DFT results

Crystal, System, Method, Remark, ¹⁷O quadrupole coupling constant (C_Q) [MHz]
amorphous InGaZnO4 (a-InGaZnO4), "O atom (bonded to 2 In, 1 Ga and 1 Zn; to 2 In and 1 Ga without the defect; 3.04 Å from the defect) at interstitial H (charge -1; as a hydroxyl; nearest metals Ga at 2.5 Å, Ga at 2.5 Å, Zn at 2.6 Å, Zn at 3.0 Å and In at 3.3 Å)", HSE06 on r²SCAN geometries, "such values missed their lab check; a learned potential made the glass; it may ionize in a larger cell; metals trap two of the electrons, and in HSE06 such forms are almost never as stable as charge +1; includes a lasting rearrangement of the glass", -4.12